Computed values

Sn5Si3 (P1), -2.4% biaxial strain in the (001) plane by DFT-LDA → calculated band gap 0.00 eV
monoclinic TaNb2P3 (#8), Cm configuration, 42% heteroatomic pairs by GGA-PBE → density of states within about 0.4 eV of the Fermi level 0.233 states/eV per atom